r²SCAN shifted to the HSE06 gap run on tetragonal Na3PS4 (P-421c) finished: photon energy hν at the 1 per micron onset of direct absorption = 4.41 eV, computed absorption onset relative to the band gap = 1.03 eV, photon energy hν at the 10 per micron onset of direct absorption = 5.23 eV, direct-transition absorption coefficient α(589 nm) = 0.00 per μm, ideal solar cell efficiency η (thickness L = 0.5 μm, direct absorption) = 0.0 %
r²SCAN run on platinum zinc antimonide (Pt₈Zn₂Sb) (C2/m, #12) finished: formation energy = -0.3 eV atom⁻¹
r²SCAN run on Zn3Al24O40 (Cm) finished: formation energy = -3.1 eV atom⁻¹
r²SCAN run on Pd4Cu3Ga (I4/mmm) finished: average QTAIM atomic volume of Pd = 15.8 Å3, average QTAIM atomic volume of Cu = 11.0 Å3, average QTAIM atomic volume of Ga = 11.2 Å3
r²SCAN + SOC run on ordered K₁.₅Na₀.₅MgSn (Pm, #6) finished: r2SCAN gap with SOC = 0.26 eV
r²SCAN+U+rVV10 run on cesium silver molybdenum chloride (Cs₂AgMoCl₆) (R-3m, #166) finished: dNN(Mo–Cl) = 2.47 Å, dNN(Ag–Cl) = 2.64 Å, dNN(Cs–Cl) = 3.65 Å
r²SCAN+rVV10 run on GeNTe (C2/m) finished: K/μ = 1.44, vl = 2.72 km/s, shear-wave speed cs = 1.63 km/s, Debye sound velocity vD = 1.81 km/s, Debye characteristic temperature = 179 K, minimum lattice thermal conductivity = 0.37 W/m-K
r²SCAN+rVV10 run on C₁₅H₉BrN₆O₈ (P-1, #2) finished: average QTAIM charge of C = 0.26 e, average QTAIM charge of H = 0.19 e, average QTAIM charge of O = -0.47 e, average QTAIM charge of N = -0.19 e, average QTAIM charge of Br = -0.73 e
HSE06 run on potassium ytterbium oxide (KYbO₂) (P6₃/mmc, #194) finished: computed energy band gap = 4.7 eV
r²SCAN+rVV10 shifted to the HSE06 gap run on HfBr₄ (hafnium tetrabromide) (P2/c, #13) finished: photon energy hν at the 1 per micron onset of direct absorption = 4.31 eV, computed absorption onset relative to the band gap = 0.16 eV, photon energy hν at the 10 per micron onset of direct absorption = 4.48 eV, direct-transition absorption coefficient α(589 nm) = 0.00 per μm, ideal solar cell efficiency η (thickness L = 0.5 μm, direct absorption) = 0.0 %
r²SCAN run on Ag7Te2S2 (C2/m) finished: Ag 4d PDOS per atom integrated over occupied states = 9.8, centre of gravity of the occupied Ag 4d states with respect to the Fermi energy = -4.08 eV, Te 5s PDOS per atom integrated over occupied states = 1.9, centre of gravity of the occupied Te 5s states with respect to the Fermi energy = -11.43 eV, Te 5p PDOS per atom integrated over occupied states = 4.7, centre of gravity of the occupied Te 5p states with respect to the Fermi energy = -2.82 eV
r²SCAN+U+rVV10 run on sodium mercury manganese chloride (NaHg₂MnCl₈) (P-1, #2) finished: effective mass of electrons in the [110] direction = 1.4 m_0, electron effective mass at 9° from the normal to the ab plane = 8.8 m_0, electron effective mass along a direction 9° from [1−10] = 19 m_0
r²SCAN run on Y-Ir-Ag compound Y₃IrAg₂ (Cmmm, #65) finished: average QTAIM charge of Y = 1.63 e, average QTAIM charge of Ir = -2.25 e, average QTAIM charge of Ag = -1.32 e
r²SCAN run on Sc-Os-Hg compound Sc₄OsHg₃ (P4/mmm, #123) finished: formation energy = -0.5 eV atom⁻¹
r²SCAN shifted to the HSE06 gap run on HoMoO₄F (P2₁/c, #14) finished: RI at 589 nm (27° from the c axis) = 1.96, n (λ = 589 nm, E at 50° to a) = 2.01, refractive index along the b axis at 589 nm = 2.03
r²SCAN run on strontium gold oxide (Sr₄Au₂O) (I4/mmm, #139) finished: plasma energy ħω_p = 2.94 eV, RMS Fermi velocity = 5.14 ×10⁵ m/s, bulk resistivity × electron mean free path = 31.0 ×10⁻¹⁶ Ω m², minimum plasma energy ħω_p = 2.04 eV, max. plasma freq. = 3.30 eV, resistivity × MFP along the best axis = 25.1 ×10⁻¹⁶ Ω m²
r²SCAN run on Sc-Ir compound ScIr₂ (P6₃/mmc, #194) finished: bulk elastic modulus = 239 GPa
r²SCAN+rVV10 run on gadolinium iodide (GdI) (R-3m, #166) finished: R at λ = 450 nm = 28 %, R at λ = 550 nm = 29 %, R at λ = 633 nm = 28 %, R at λ = 650 nm = 27 %
r²SCAN+rVV10 run on radium silver bromide (RaAgBr₃) (C2/m, #12) finished: electron density-of-states effective mass = 0.32 m_0, effective density of states in the conduction band at 300 K = 4.5e+18 cm⁻³, energy separation to the next conduction band = 1.19 eV, hole mass = 1.3 m_0, hole DOS mass mdh = 1.6 m_0, Nv at 300 K = 4.9e+19 cm⁻³
r²SCAN run on Mg-Pd-Zn compound Mg₂Pd₂Zn₃ (C2/m, #12) finished: energy width ΔE of the hyperbolic window = 0.00 eV, mean imaginary part of the interband dielectric function from 800 to 2500 nm = 32
r²SCAN run on yttrium rhodium silver carbide (Y₂RhAgC) (P4/mmm, #123) finished: reflectance dip wavelength = 600 nm, R at the reflectance dip = 43 %
r²SCAN run on BiBO₃ (bismuth orthoborate) (R3m, #160) finished: formation energy = -1.9 eV atom⁻¹
r²SCAN run on scandium nickel bismuth antimonide (Sc₂Ni₂BiSb) (Pm, #6) finished: bandgap pressure coefficient αP = 3.2 meV/GPa, computed dE_g/d ln V = -0.34 eV, computed aV (lowest direct gap) = -0.34 eV, incompressibility K = 106 GPa
r²SCAN+U run on strontium iron rhodium oxide (Sr₂FeRhO₆) (R-3, #148) finished: ε″ (interband, 3 eV) = 2.6, ε″ (interband, 5 eV) = 2.1